compound	system	theory	remark	segregation energy from the fifth atomic layer to the top atomic layer (negative if favourable) [eV]	segregation energy from the fifth atomic layer to the third atomic layer (negative if favourable) [eV]	segregation energy from the fifth atomic layer to the fourth atomic layer (negative if favourable) [eV]	segregation energy from the fifth atomic layer to the top atomic layer, with that site's H gone to the gas as ½ H2 (negative if favourable) [eV]
H-saturated diamond(110)	neutral Al atom on C's site, 1.07 nm² cell	HSE06-D3(BJ)//r2SCAN+rVV10	r2SCAN+rVV10 missed its lab check	-3.53	-0.37	-0.08	-2.92